Simulation summary

NiFeB (Ima2, #46) / PBEsol / longest Fe–X distance (X = first-shell neighbor): 2.685 Å
Co3Fe (Pmm2, #25), (010) plane strained biaxially by -2% / PBE / longest Fe–X distance (X = first-shell neighbor): 2.527 Å / lattice strain perpendicular to the (010) planes: 1.250 %
NiPdPtFe (Pmmm, #47), (010) plane strained biaxially by -1.5% / PBEsol / longest Fe–X distance (X = first-shell neighbor): 2.688 Å / lattice strain perpendicular to the (010) planes: 1.698 %
Fe4Ru (Fmmm, #69) / PBEsol / longest Fe–X distance (X = first-shell neighbor): 2.950 Å